DFT results

ZnO [P63mc], cleavage on the (10-10) plane, wurtzite structure, cut between atomic planes 1.87 Å apart, with Zn and O outermost on both sides
functional: r²SCAN
remark: on a k-mesh that may miss the band edges
calculated E_g with the two halves rigidly pulled apart by 0.15 Å: 1.21 eV
calculated E_g with the two halves rigidly pulled apart by 0.3 Å: 1.17 eV
calculated E_g with the two halves rigidly pulled apart by 0.45 Å: 1.13 eV
calculated E_g with the two halves rigidly pulled apart by 0.6 Å: 1.08 eV
calculated E_g with the two halves rigidly pulled apart by 0.8 Å: 1.01 eV
calculated E_g with the two halves rigidly pulled apart by 1.05 Å: 0.92 eV

sapphire (Al₂O₃), Cl-vacancy pair (Cl(O)–V(O)), charge 0, spin 1/2, about C1 symmetry, nucleus: Al with 2 O at 1.85 to 1.93 Å and 1 Cl at 2.27 Å, with the most spin
functional: HSE06
remark: the isotropic part lacks core polarization
²⁷Al Fermi contact coupling A_iso: 16.2 MHz
axial part b of the aluminum-27 hyperfine interaction (A∥ = A_iso + 2b): 43.1 MHz

gaseous WO2H⁻, singlet, anion of: hydridodioxotungsten
functional: ωB97X-D3(BJ)
remark: a ground state's spin is unsure
ZPE correction: 0.290 eV

pseudomorphic molybdenum on aluminum (111)
functional: r2SCAN+rVV10
lower principal epitaxial strain with respect to its own bcc (110) (positive = tensile): -10.3 %
major principal misfit strain vs its own bcc (110) (positive = tensile): 9.9 %
ε_∥ relative to fcc (111) at the same atomic volume (+ tensile, − compressive): 0.7 %